First-principles data

vdW-DF3-opt1 gives PtPdS4 (Fdd2) an electronic density of states near the Fermi level (within about 0.4 eV) of 0.517 states/eV per atom. DFT-r2SCAN predicts that Sr substituting for Y (site 1 of 2) in Y6PAs5 (C2/m) (1 in 18) has an electronic density of states near the Fermi level (within about 0.4 eV) of 0.141 states/eV per atom. optB88-vdW gives AuCo2Te4 (I4_1/amd) an electronic density of states near the Fermi level (within about 0.4 eV) of 0.484 states/eV per atom. DFT-PBEsol predicts that neutral Nb on the Mo site (Nb(Mo)) (site 2 of 5) in Mo14WNb (P4/mmm) (supercell size: 32 atoms) has an electronic density of states near the Fermi level (within about 0.4 eV) of 0.565 states/eV per atom. r²SCAN+rVV10 gives Ga6Au3Sr2 (P-62m) an electronic density of states near the Fermi level (within about 0.4 eV) of 0.379 states/eV per atom. DFT-HSE06 gives a neutral Ge vacancy (V(Ge)) (site 2 of 2) in AuSr2Ge3 (Fmmm) (supercell size: 24 atoms) an electronic density of states near the Fermi level (within about 0.4 eV) of 0.242 states/eV per atom. r²SCAN+D3(BJ)-ATM gives a neutral H interstitial in Mg3Pd12Ag (P4/mmm) (32-atom cell) an electronic density of states near the Fermi level (within about 0.4 eV) of 0.783 states/eV per atom. DFT-r2SCAN predicts that Hf2ScCaN4 (Imma) has an electronic density of states near the Fermi level (within about 0.4 eV) of 0.158 states/eV per atom. r²SCAN+rVV10+SOC predicts that Zn substituting for Mg in BaCa2Mg2Sn2 (R-3m) (1 in 8) has an electronic density of states near the Fermi level (within about 0.4 eV) of 0.205 states/eV per atom. DFT (LDA) predicts that neutral Al on the Y site (Al(Y)) (13-fold site) in Al3Y9N2 (P-3m1) (supercell size: 28 atoms) has an electronic density of states near the Fermi level (within about 0.4 eV) of 0.655 states/eV per atom. DFT-PBEsol gives a Sn dopant on an Al site (Sn(Al)) (next to 11 Al and 1 Ni) in Al8Ni (I4/mmm) (sublattice concentration 1/24) an electronic density of states near the Fermi level (within about 0.4 eV) of 0.400 states/eV per atom. DFT-PBEsol predicts that a neutral La vacancy (V(La)) (next to 1 Cu, 3 La and 12 Pd) in CuPd8La3 (Cm) (supercell size: 36 atoms) has an electronic density of states near the Fermi level (within about 0.4 eV) of 0.520 states/eV per atom. DFT-r2SCAN gives SnCdAsP (I2_12_12_1) an electronic density of states near the Fermi level (within about 0.4 eV) of 0.067 states/eV per atom and a CdSnAs2–CdSnP2 mixing energy (P-4m2 endmembers as reference) of 1.840 meV/atom. DFT-r2SCAN predicts that a Zn dopant on a Cu site (Zn(Cu)) (next to 1 Cu and 11 Pd) in Cu3Pd8 (C2/m) (sublattice concentration 1/9) has an electronic density of states near the Fermi level (within about 0.4 eV) of 1.111 states/eV per atom. BEEF-vdW predicts that Ca2Rh4Sn3Sb (C222) has an electronic density of states near the Fermi level (within about 0.4 eV) of 0.522 states/eV per atom. DFT-HSE06 gives Au substituting for Pt in Pt2In3 (P-3m1) (1 in 18) an electronic density of states near the Fermi level (within about 0.4 eV) of 0.185 states/eV per atom. r²SCAN+D3(BJ) gives neutral B at an interstitial site (B(i)) in YbSi3 (I4/mmm) (supercell size: 64 atoms) an electronic density of states near the Fermi level (within about 0.4 eV) of 0.754 states/eV per atom. vdW-DF2 predicts that In substituting for Ge in Cu9Al2Ge (P4/mmm) (1 in 4) has an electronic density of states near the Fermi level (within about 0.4 eV) of 0.330 states/eV per atom. DFT-r2SCAN predicts that a neutral N vacancy (V(N)) (site 5 of 6) in Nb3TiZr2N6 (P3m1) (supercell size: 48 atoms) has an electronic density of states near the Fermi level (within about 0.4 eV) of 0.354 states/eV per atom. DFT-PBEsol gives Ni5AlPt8Hf2 (C2/m) (dopants close together) an electronic density of states near the Fermi level (within about 0.4 eV) of 0.969 states/eV per atom, a spin polarisation near the Fermi level of -7.35 %, a total spin moment m_s of the cell of 1.24 Bohr magnetons and a max. atomic spin moment m_s of 0.240 Bohr magnetons. DFT-r2SCAN predicts that TaV2Mn3 (P4/mmm) has an electronic density of states near the Fermi level (within about 0.4 eV) of 0.375 states/eV per atom. DFT-r2SCAN predicts that Pd2Bi (Cmc21) has an electronic density of states near the Fermi level (within about 0.4 eV) of 0.347 states/eV per atom. DFT-HSE06 gives a Mn dopant on a Ru site (Mn(Ru)) in RuW2Ta2 (I4/mmm) (sublattice concentration 1/5) (remark: doubtful: a missing or small moment may come from starting with too little spin, or none) an electronic density of states near the Fermi level (within about 0.4 eV) of 0.364 states/eV per atom. SOGGA11 predicts that neutral Ge on the Ga site (Ge(Ga)) (site 2 of 3) in Ga3Ba4Ge (Pmm2) (supercell size: 32 atoms) has an electronic density of states near the Fermi level (within about 0.4 eV) of 0.779 states/eV per atom. r²SCAN+SOC gives L12 Rh3V an electronic density of states near the Fermi level (within about 0.4 eV) of 0.676 states/eV per atom. MVS gives SrMgIrGe2 (I-4m2) an electronic density of states near the Fermi level (within about 0.4 eV) of 0.499 states/eV per atom. rev-vdW-DF2 predicts that Sb substituting for Sn in Ni3Sn (P63/mmc) (1 in 6) has an electronic density of states near the Fermi level (within about 0.4 eV) of 0.803 states/eV per atom. DFT-r2SCAN predicts that a neutral Ti vacancy (V(Ti)) (site 3 of 5) in NbTi5C2N4 (P3m1) (supercell size: 48 atoms) has an electronic density of states near the Fermi level (within about 0.4 eV) of 0.317 states/eV per atom. DFT-HSE06 gives a neutral Ag vacancy (V(Ag)) in Al7Ag (P4/mmm) (supercell size: 32 atoms) (remark: doubtful) an electronic density of states near the Fermi level (within about 0.4 eV) of 0.318 states/eV per atom. HSEsol gives Pt2Ca5 (P-1) an electronic density of states near the Fermi level (within about 0.4 eV) of 0.441 states/eV per atom. DFT-r2SCAN gives neutral Zr on the Sc site (Zr(Sc)) (site 2 of 3) in ZrSc5P6 (C2/m) (supercell size: 36 atoms) an electronic density of states near the Fermi level (within about 0.4 eV) of 0.221 states/eV per atom. DFT-r2SCAN gives a Bi dopant on a Co site (Bi(Co)) in Heusler AlCo2Nb (sublattice concentration 1/16) an electronic density of states near the Fermi level (within about 0.4 eV) of 0.268 states/eV per atom, a spin polarisation near the Fermi level of 63.45 %, a total spin moment m_s of the cell of 17.97 Bohr magnetons and a max. atomic spin moment m_s of 1.349 Bohr magnetons.